Calculated properties

* HgZnSTe [P3m1], +1.5% (0001) biaxial strain: PET-OMat-S (machine-learned potential) energy relative to the unstrained structure 3.466 meV atom⁻¹, average in-plane stress (σ_xx + σ_yy)/2 (tensile > 0) 1.252 GPa